Simulation summary

| Formula | Symmetry | Case | Theory | Result |
|---|---|---|---|---|
| V2TiMoS8 | Pmm2 | - | optB86b-vdW | magnetic moment 0.09 Bohr magnetons per atom |
| Ga₃AlP₂SbAs | P1 | under an applied pressure of 1 GPa | HSE06 | longest P–neighbour distance in the first coordination sphere 2.423 angstrom; volumetric strain -1.292 % |
| LaYbSe₂S | Cmc2₁ | [010] axis strained uniaxially by +0.75% | HSE06 | unit-cell edge length a 3.976 angstrom; b-axis length 12.99 angstrom; cell length c 9.984 angstrom; mass density 6.468 g/cm³; average nearest-neighbour interatomic distance 2.783 angstrom; shortest center-to-vertex distance in the Se coordination polyhedron 2.728 angstrom |
| Ga6AlN2As5 | Cm | -1.2% uniaxial strain along [010] | HSE06 | calculated minimum direct band gap 0.781 eV; strain energy per atom 1.214 meV per atom; applied uniaxial stress (σ > 0 for tension) -1.680 GPa |